We ran r2SCAN+rVV10 on LiAuS2 (P42/mmc) (remark: without LO-TO splitting) and found that its highest zone-center phonon is 478 cm⁻¹.

Measurements on Bi2GeTe4 (R-3m) find a density of 7.54 g/cm³ (hexagonal, experimental density). We ran r2SCAN+rVV10 on Bi₂GeTe₄ (R-3m) and found that its density is 7.31 g/cm³ and its cohesive energy is 2.93 eV/atom.

We ran DFT-r2SCAN on CaEr₂Hg₆ (R-3m) and found that its formation energy is -0.5 eV per atom.

We ran r2SCAN+rVV10 on Rb₂CuRhBr₆ (P-3m1) and found that its density is 4.82 g/cm³, its energy above competing phases is 19 meV/atom and its cohesive energy is 3.15 eV/atom.

We ran r2SCAN, static, by perturbation theory on Mg2ZnWN4 (Pmn21) and found that its powder-averaged static d is 4.38 pm/V and its largest static d for like polarisations is 4.87 pm/V.

When Pa₂CS₃ (Ibam) is calculated with r2SCAN+rVV10, the volume is 20 Å³ per atom.

We ran r2SCAN+rVV10 on rock-salt LuTe (Fm-3m) and found that its width of the clear window above the lowest plasmon is 0.00 eV, its width of the hyperbolic range of photon energy is 0.00 eV, its chroma C* is 39, its lightness L* is 70, its redness a* is -2 and its yellowness b* is 39.

When ThTcH₄ (P-6m2) is calculated with DFT-r2SCAN, the volume is 10 Å³ per atom.

We ran RPBE against the same mixture on LiAlS₄ (P2₁/c) (compare: mixture) and found that its energy in RPBE above the mixture of its competing phases is 196 meV per atom.

When SrCuSbOSe₂ (P2₁/m) is calculated with r2SCAN+rVV10, the formation energy is -1.3 eV per atom.

We ran r2SCAN+rVV10 on CsNiF₅ (Immm) (remark: the magnetic order is undecided) and found that its magnetic moment is 0.1 μB per atom.

We ran r2SCAN+rVV10 on SrLaI₄ (C2/c) and found that its density is 5.21 g/cm³, its energy above competing phases is 3 meV/atom, its cohesive energy is 3.77 eV/atom and its states at Fermi level is 0.00 per eV per atom.

We ran DFT-HSE06 on Nb₂Pd₃S₈ (Pbam) and found that its calculated band gap is 1.2 eV.

We ran r2SCAN, of the electrons alone, at long wavelengths on ScOBr (P4/nmm) and found that its refractive index is 2.064 and its birefringence is 0.286.

When YHTe (P-6m2) (temperature: 300, bands: hse06, carriers: holes, doping: 19) is calculated with strained cells' stresses (r2SCAN), the longitudinal modulus, as AMSET was given it is 146 GPa.

We ran DFT-r2SCAN on TlSCl₇ (P3) and found that its formation energy is -0.5 eV per atom.